Computed values

r²SCAN+U fit to orders, mean field gives NaCrF4 [P2_1/c, monoclinic] a mean-field Néel temperature T_N from energy mapping of 13 K.
r²SCAN+rVV10 fit to orders, mean field predicts that CsRbTc2Cl6 [Fm-3m] (transition: Néel) has a mean-field Néel temperature T_N from energy mapping of 955 K.
r²SCAN+U+rVV10 fit to orders, mean field predicts that RbCr2Cl5 [Cmmm, orthorhombic] (transition: Néel) has a mean-field Néel temperature T_N from energy mapping of 227 K.
r²SCAN+U fit to orders, mean field predicts that MnO [Pa-3, cubic] (transition: Néel) has a mean-field Néel temperature T_N from energy mapping of 714 K.
r²SCAN+U fit to orders gives TlCoCl3 [Pnma, orthorhombic] (transition: Néel) a mean-field Néel temperature T_N from energy mapping of 275 K, a θCW (fit to energies of magnetic configurations) of -329 K, a magnon bandwidth W from a fit to the energies of magnetic configurations of 48 meV and a spin-wave velocity (total-energy mapping) of 20.6 km s⁻¹.
r²SCAN+rVV10 fit to orders predicts that MgMnS2 [Imm2, orthorhombic] (transition: Néel) has a mean-field Néel temperature T_N from energy mapping of 407 K, a θCW (fit to energies of magnetic configurations) of -589 K, a magnon bandwidth W from a fit to the energies of magnetic configurations of 44 meV and a spin-wave velocity (total-energy mapping) of 20.3 km s⁻¹.
r²SCAN fit to orders, mean field gives LiCuMnS2 [Fdd2, orthorhombic] (transition: Néel) a mean-field Néel temperature T_N from energy mapping of 503 K.
r²SCAN+U fit to orders, mean field gives Rb3NiF5 [P4/mmm, tetragonal] (transition: Néel) a mean-field Néel temperature T_N from energy mapping of 173 K.
r²SCAN+U fit to orders, mean field gives thortveitite-type Mn2P2O7 (transition: Néel) a mean-field Néel temperature T_N from energy mapping of 17 K.
r²SCAN+U fit to orders predicts that TlMnCl3 [Pnma, orthorhombic] (transition: Néel) has a mean-field Néel temperature T_N from energy mapping of 128 K, a θCW (fit to energies of magnetic configurations) of -154 K, a magnon bandwidth W from a fit to the energies of magnetic configurations of 13 meV and a spin-wave velocity (total-energy mapping) of 5.9 km s⁻¹. Experimentally, TlMnCl3 (phase not stated) has a Curie-Weiss temperature of -259 K.
r²SCAN+U fit to orders, mean field gives Mn2GeO6 [P4_2/mnm, tetragonal] (transition: Néel) a mean-field Néel temperature T_N from energy mapping of 74 K.
r²SCAN+U fit to orders predicts that FeTaO4 [I4_1md, tetragonal] (transition: Néel) has a mean-field Néel temperature T_N from energy mapping of 312 K, a θCW (fit to energies of magnetic configurations) of -415 K, a magnon bandwidth W from a fit to the energies of magnetic configurations of 34 meV and a spin-wave velocity (total-energy mapping) of 10.5 km s⁻¹. Experimentally, FeTaO4 (P42/mnm) has a Curie-Weiss temperature of -456 K.
r²SCAN+U+rVV10 fit to orders, mean field gives cubic perovskite RbVF3 a mean-field Néel temperature T_N from energy mapping of 136 K.
r²SCAN+U fit to orders predicts that ordered W0.5Mo0.5F3 [P4/mmm, tetragonal] (transition: Néel) has a mean-field Néel temperature T_N from energy mapping of 410 K, a θCW (fit to energies of magnetic configurations) of -410 K, a magnon bandwidth W from a fit to the energies of magnetic configurations of 74 meV and a spin-wave velocity (total-energy mapping) of 25.6 km s⁻¹.
r²SCAN+rVV10 fit to orders, mean field predicts that Sr2Mn2SbAs3 [Imm2] (transition: Néel) has a mean-field Néel temperature T_N from energy mapping of 1378 K.
r²SCAN+U fit to orders gives Rb2FeO3 [Cmcm] (transition: Néel) a mean-field Néel temperature T_N from energy mapping of 411 K, a θCW (fit to energies of magnetic configurations) of -415 K, a magnon bandwidth W from a fit to the energies of magnetic configurations of 53 meV and a spin-wave velocity (total-energy mapping) of 21.5 km s⁻¹.
r²SCAN+U fit to orders, mean field gives perovskite KNiF3 [Pm-3m, cubic] (transition: Néel) a mean-field Néel temperature T_N from energy mapping of 270 K.
r²SCAN+rVV10 fit to orders, mean field gives CsNiBr3 [Pm-3m, cubic] (transition: Néel) a mean-field Néel temperature T_N from energy mapping of 789 K.
r²SCAN+U+rVV10 fit to orders, mean field predicts that KNiCl3 [I4/mcm, tetragonal] has a mean-field Néel temperature T_N from energy mapping of 450 K.
r²SCAN+U fit to orders predicts that MnTcO3 [R3c] (transition: Néel) has a mean-field Néel temperature T_N from energy mapping of 657 K.
r²SCAN fit to orders gives NaFeO2 [Pna2_1, orthorhombic] (transition: Néel) a mean-field Néel temperature T_N from energy mapping of 1671 K, a θCW (fit to energies of magnetic configurations) of -1778 K, a magnon bandwidth W from a fit to the energies of magnetic configurations of 171 meV and a spin-wave velocity (total-energy mapping) of 52.3 km s⁻¹.
r²SCAN+rVV10 fit to orders, mean field predicts that Cs3Ni2I7 [I4/mmm, tetragonal] (transition: Néel) has a mean-field Néel temperature T_N from energy mapping of 760 K.
r²SCAN+U fit to orders, mean field gives RbHgFeF6 [F-43m, cubic] (transition: Néel) a mean-field Néel temperature T_N from energy mapping of 43 K.
r²SCAN fit to orders, mean field predicts that Na3NiO3 [Cmc2_1, orthorhombic] (transition: Néel) has a mean-field Néel temperature T_N from energy mapping of 474 K.